BN in R-3m by optB86b-vdW -> enthalpy of formation -1.3 eV per atom [measured: BN (hexagonal, P63/mmc): formation enthalpy = -60.7 kcal/mol (298 K, combustion calorimetry)]
BaInGe in P3m1 by PBEsol with the coupling to phonons -> electronic heat capacity coefficient γel 5.58 mJ/(mol K²)
Au2TlPb3 in P-4m2 by PBEsol with the coupling to phonons -> electronic heat capacity coefficient γel 12.75 mJ/(mol K²)
AgIrO3 in Cmcm by r2SCAN, from the optical spectrum -> free-carrier plasma energy 1.36 eV
lead sulfide in C2/m by r2SCAN -> mass per unit volume 6.98 g/cm3, signed distance to the hull of all other phases (positive above) 26 meV/atom, E_coh per atom 3.53 eV per atom [measured: PbS (Fm-3m): cohesive energy = 574.2 kJ/mol (298.15 K, atomisation enthalpy at 298 K); PbS (cubic, Fm-3m): density = 7.5 g/cm³]
praseodymium bromide in P6_3/m by r2SCAN+rVV10 -> enthalpy of formation -2.2 eV per atom [measured: formation enthalpy = -225 kcal/mol, or -2.44 eV/atom (298 K)]
Rb2(CO2)2(C2O4) in C2/m by HSE06 -> theoretical Eg^dir 4.81 eV, mass per unit volume 2.23 g/cm3
CsLiMoO4 in R3 by r2SCAN+rVV10 -> enthalpy of formation -2.3 eV per atom